Compound; System; Method; Remark; Result
amorphous InGaZnO4 quenched at 270 K/ps; "O atom (bonded to 1 In, 2 Ga and 1 Zn; to 1 In and 2 Ga without the defect; 3.92 Å from the defect) at an O vacancy holding one H (charge +1; as H on metal; the missing O was bonded to 1 In and 3 Zn; nearest metals Zn at 1.9 Å, Zn at 1.9 Å, Zn at 2.3 Å, In at 2.4 Å and Ga at 3.6 Å)"; r²SCAN; "such values missed their lab check; a learned potential made the glass"; "quadrupole coupling C_Q of ¹⁷O 2.86 MHz; field-gradient asymmetry η 0.54"
amorphous indium gallium zinc oxide with an atomic ratio of In:Ga:Zn = 5:1:3; "O atom (bonded to 2 In and 2 Zn; 3.66 Å from the defect) at interstitial H (charge +1; as a hydroxyl; nearest metals Zn at 2.4 Å, In at 2.7 Å, Ga at 2.8 Å, In at 2.8 Å and Zn at 3.0 Å)"; r²SCAN; "such values missed their lab check; a learned potential made the glass"; "quadrupole coupling C_Q of ¹⁷O 3.83 MHz; field-gradient asymmetry η 0.59"
amorphous indium gallium zinc oxide with an atomic ratio of In:Ga:Zn = 1:3:2; O atom (bonded to 2 Ga and 1 Zn at 1.83 to 1.98 Å), defect-free, quenched sample 1; r²SCAN with semicore states; "such values missed their lab check; a learned potential made the glass"; quadrupole coupling C_Q of ¹⁷O 5.52 MHz
amorphous indium gallium zinc oxide with an atomic ratio of In:Ga:Zn = 1:2:1; "O atom (bonded to 2 In and 2 Ga; 2.61 Å from the defect) at an O vacancy holding one H (charge +1; as H on metal; the missing O was bonded to 3 In and 1 Ga; nearest metals In at 1.9 Å, In at 2.5 Å, In at 2.6 Å, Ga at 2.7 Å and Zn at 3.0 Å)"; r²SCAN; "such values missed their lab check; a learned potential made the glass; includes a lasting rearrangement of the glass"; "quadrupole coupling C_Q of ¹⁷O -1.15 MHz; field-gradient asymmetry η 0.62"
Ga-Zn-O in the amorphous phase (Ga:Zn at. ratio 1:2); "O atom (bonded to 4 Zn; 2.94 Å from the defect) at an O vacancy holding one H (charge +1; as H on metal; the missing O was bonded to 4 Zn; nearest metals Zn at 1.8 Å, Zn at 2.0 Å, Zn at 2.5 Å, Zn at 3.0 Å and Ga at 3.0 Å)"; HSE06 on r²SCAN geometries; "such values missed their lab check; a learned potential made the glass"; quadrupole coupling C_Q of ¹⁷O 2.33 MHz
amorphous In-Ga-Zn oxide (In:Ga:Zn = 2:1:1); O atom (bonded to 3 In and 1 Zn at 1.96 to 2.31 Å), defect-free, quenched sample 6; HSE06 on r²SCAN geometries; "such values missed their lab check; a learned potential made the glass"; quadrupole coupling C_Q of ¹⁷O 0.89 MHz
amorphous indium gallium zinc oxide with an atomic ratio of In:Ga:Zn = 4:2:3; O atom (bonded to 1 In and 2 Ga at 1.82 to 2.20 Å), defect-free, quenched sample 3; r²SCAN; "such values missed their lab check; a learned potential made the glass"; "quadrupole coupling C_Q of ¹⁷O 5.08 MHz; field-gradient asymmetry η 0.16"
amorphous In-Ga oxide (In:Ga = 1:1); O atom (bonded to 1 In and 2 Ga at 1.84 to 2.08 Å), defect-free, quenched sample 1; r²SCAN with semicore states; "such values missed their lab check; a learned potential made the glass"; quadrupole coupling C_Q of ¹⁷O 5.57 MHz